| Compound | System | Method | Remark | Result |
|---|---|---|---|---|
| O-precovered Ru(0001) (9.8 O per nm²) with adsorbed C₂H₅ | 1.02 nm² of surface per periodic cell | optB88-vdW//rev-vdW-DF2 | the same calculation in rev-vdW-DF2 missed its lab check on clean surfaces; the layer rearranges into a higher form than its reference, and a lower one may exist | formation energy relative to CH₄(g) and H₂(g) 1.25 eV; E_ads − E_ads(clean surface), positive if weaker 0.43 eV |
| entrance-channel complex of the gas-phase ScBr₃ + SiCl₄ → ScBr₂Cl + SiBrCl₃ exchange reaction | spin multiplicity 1 | ωB97M-V//ωB97X-D3(BJ) | not checked against measurements | ΔH(298 K) relative to separated reactants -52.5 kJ/mol |
| MoO(HCl)(NH)* dissociation to MoO(NH)* + HCl* on β-Mo₂N(001) (Mo/N termination) | - | harmonic transition-state theory on rev-vdW-DF2 | this method missed its lab check on barriers; the program warned about an electronic state; no saddle was found on the path | lg(k_fwd/s⁻¹) at 200 °C 11.3; lg(k_fwd/s⁻¹) at 300 °C 12.0; lg(k_fwd/s⁻¹) at 400 °C 12.5; log10 of the backward rate constant in site⁻¹ s⁻¹ at 300 °C and unit coverages 10.7 |
| amorphous In-Ga mixed oxide with a molar In-to-Ga ratio of 3:1 | In atom (bonded to 6 O; to 5 O without the defect; 3.76 Å from the defect) at interstitial H (charge -1; as H on metal; nearest metals Ga at 1.6 Å, In at 2.4 Å, In at 3.1 Å, In at 3.3 Å and Ga at 3.6 Å) | HSE06 on r2SCAN geometries | such values missed their lab check, which had only other elements; a learned potential made the glass; usually not the lowest form at this charge; includes a lasting rearrangement of the glass | ¹¹⁵In quadrupolar coupling constant C_Q 240 MHz |
| Ag segregant at the coincidence interface between Ir(111) and β-Si₃N₄(0001) | solute at its lowest-energy site, one per 1.60 nm², with Si₃N₄ strained 3.2% and 3.2% to fit a 25:3 surface-cell match at 30° rotation | r²SCAN | an idealized interface, with no sites tried inside the Si3N4 | nearest Ir neighbour distance from the Ag solute 2.66 angstrom; nearest N neighbour distance from the Ag solute 2.86 angstrom; nearest Si neighbour distance from the Ag solute 3.24 angstrom; Bader charge of the silver solute 0.27 e; atomic volume of the Ag solute (Voronoi) 16.9 Å³ |
| interstitial Co in PSG, P/Si = 0.125 | EF at midgap | r²SCAN | not checked against measurements; the glass is a bond-switching model | energetically favoured charge state 1 e |
| baddeleyite (ZrO₂) | complex of a substitutional N impurity at the O site and a substitutional Ga impurity at the Zr site, charge -1, spin 1/2, on the O site with 3 Zr at a mean 2.09 Å, about C1 symmetry, nucleus: Zr with 6 O at 2.04 to 2.27 Å and 1 N at 2.20 Å, 2.2 Å from the atom with the most spin | PBEsol on HSE06 geometries | this charge is never the stable one; the isotropic part is numerically unsure by about 3 MHz; the isotropic part lacks core polarization | isotropic ⁹¹Zr HFCC 13.3 MHz |
| amorphous SiO₂/amorphous InGaZnO₄ heterostructure | O atom (bonded to 2 Ga at 1.82 to 1.88 Å and 1 Zn at 1.94 Å; 2.8 Å from the defect's centre; 5.6 Å into the amorphous InGaZnO4 from the interface) at an O vacancy with added F (charge +1; 6.4 Å into the amorphous InGaZnO4 from the interface) in a stack | HSE06 | one small model of the interface | ground-state O partial charge from intrinsic atomic orbitals -0.90 e |
| P-on-Si substitutional center near the interface of SiO₂ with the polar basal planes of 4H-SiC | in 4H-SiC, 1.4 Å from C-face SiO₂/4H-SiC(0001̄) interface 2, site coordinated by 4 C | HSE06 | one site in one model; shallow levels aren't counted | charge state stable throughout the bandgap of 4H-SiC 1 e |
| complex between the products SiF₂(OCH₃)₂ and HF of the gas-phase SiF₃OCH₃ + CH₃OH protolysis | spin multiplicity 1 | PBE0-D3(BJ)//ωB97X-D3(BJ) | not checked against measurements | ΔH(298 K) relative to separated reactants -1.1 kJ/mol |
| rearranged form of amorphous Si3N4 with F and NH | one impact of a neutral 25 eV Br atom, incident along the normal, on a line that passes 1.77 Å from H 0.7 Å above the top and 1.30 Å from N at the top, slab at 0 K | RPBE on r2SCAN geometries | not checked against measurements; a longer run might end differently; one trajectory, not a mean; a learned potential made the glass | ΔE_final of the relaxed Br-holding slab and everything that left it, at rest, relative to the untouched slab plus free Br -0.40 eV |
| Si-I | complex of substitutional S and substitutional Bi, total magnetic moment 0 μB for q = +1 and 1 μB for q = 0 | HISS | it has rearranged away from the named sites; this method missed its lab check | ε(+1/0) − Ev 1.33 eV; donor ionization energy (+1/0) 0.08 eV |